monoclinic CO4Sn (space group P21, #4)
functional: PBE+D3
volume: 11.7 Å³ per atom

CrMoN2 (space group P-3m1), -1.5% biaxial strain in the (11-20) plane
functional: MACE-MPA-0 (machine-learned potential)
volume: 9.1 Å³ per atom

rhombohedral C2HfN3Ti4 (space group R3m, #160), -1% biaxial strain in the (0001) plane
functional: PBEsol
volume: 9.9 Å³ per atom

cubic AuIrMo6 (space group Pm-3, #200), +1% biaxial strain in the (110) plane
functional: PET-OMAD-S (machine-learned potential)
volume: 15.4 Å³ per atom

tetragonal AlS4Ta (space group I41md, #109)
functional: SevenNet-0 (machine-learned potential)
volume: 20.1 Å³ per atom

Sr2GeVO6 (space group P-3m1)
functional: SevenNet-l3i5 (machine-learned potential)
volume: 13.4 Å³ per atom

trigonal C6Ta5Zr (space group P-3m1, #164), -2% biaxial strain in the (0001) plane
functional: PBE
volume: 11.2 Å³ per atom

tetragonal O2PbZn (space group P4mm, #99), at 3 GPa
functional: PBEsol
volume: 14.7 Å³ per atom